HSE06 predicts that trirutile MgBi2O6 (-0.5% biaxial strain parallel to (001)) has a volume per atom of 12 Å^3/atom.

AM05+SOC gives AlHfIr2 (space group Fm-3m, no. 225) a volume per atom of 15 Å^3/atom.

HISS predicts that ordered Mg0.25Hg0.5Zn0.25Te (space group R3m, no. 160) has a volume per atom of 33 Å^3/atom.

r²SCAN+D3(BJ) gives TlIn3H4S4 (space group P1, no. 1) a volume per atom of 23 Å^3/atom.

TM gives Sc2LaNi (space group P4mm, no. 99) a volume per atom of 23 Å^3/atom.

PBEsol predicts that CdGeN2 (space group I-42d) has a volume per atom of 13 Å^3/atom.

r2SCAN gives Y2TeSeF2 (space group C2/m, no. 12) (+1% biaxial strain parallel to (010)) a volume per atom of 23 Å^3/atom.

optB88-vdW predicts that La2CuSi (space group Pmmm, no. 47) has a volume per atom of 25 Å^3/atom.

HSE06 predicts that B2 FeSi (-1% biaxial strain parallel to (111)) has a volume per atom of 10 Å^3/atom.

PBEsol gives ordered In0.75Ga0.25P0.75As0.25 (space group Cm, no. 8) (-2.4% biaxial strain parallel to (001)) a volume per atom of 24 Å^3/atom.

SevenNet-l3i5 (machine-learned potential) predicts that YZn2Ga2 (space group I4/mmm, no. 139) (pressurized to 3 GPa) has a volume per atom of 18 Å^3/atom.

PBEsol gives ordered Ga0.25Al0.75N (space group C2/m, no. 12) a volume per atom of 9 Å^3/atom.